DFT results

At the PBEsol level, Ge2Bi2Se5 [#8] (remark: doubtful: the gap is so narrow that the bands may be inverted) shows an electron effective mass m* of 0.13 m_e. At the PBEsol level, ordered Hg0.375Mg0.625S0.875Se0.125 [#156] shows an electron effective mass m* of 0.14 m_e. According to PBEsol, Ti2RuNiP2 [#122] has an electron effective mass m* of 1.14 m_e. At the rSCAN level, hexagonal boron nitride (-2.4% [1-100] uniaxial strain) shows an electron effective mass m* of 0.54 m_e. At the LDA level, Cs2LiNF6 [Fm-3m] (at 6 GPa) shows an electron effective mass m* of 1.73 m_e. At the r2SCAN level, Mg2C3 [Pnnm] (-2% biaxial strain in the (001) plane) shows an electron effective mass m* of 0.47 m_e. According to r2SCAN, CaY2ZrO6 [R3] (+2.25% shear strain between [0001] and [11-20]) has an electron effective mass m* of 0.76 m_e. At the mTASK level, CdSiO3 [P21/c] (+2% uniaxial strain along [010]) shows an electron effective mass m* of 0.42 m_e. At the PBEsol level, FrCrS2 [#166] shows an electron effective mass m* of 0.46 m_e. At the PBEsol level, CuAgSiSSe2 [P21] shows an electron effective mass m* of 0.13 m_e. At the PBEsol level, Cs2CuBrCl6 [#139] (sheared by +1.5% between the [001] and [100] axes) shows an electron effective mass m* of 0.25 m_e. According to r2SCAN, anosovite-type tritantalum pentanitride (sheared by +2.25% between the [001] and [010] axes) has an electron effective mass m* of 0.45 m_e. At the PBEsol level, CaO (calcia) (-2.4% (110) biaxial strain) shows an electron effective mass m* of 0.54 m_e. As measured, unstrained CaO (phase not stated) has an electron mass of 0.68 m_e (700 to 800 K, polaron, Hall mobility). At the MS-B86bl level, Sn2TeO5 [#114] shows an electron effective mass m* of 2.76 m_e. At the PBEsol level, MgCdZn2O4 [R3m] (+2% biaxial strain in the (11-20) plane) (remark: doubtful: the gap is so narrow that the bands may be inverted) shows an electron effective mass m* of 0.12 m_e. According to HSE06, MgAlInPbO6 [#146] has an electron effective mass m* of 0.28 m_e.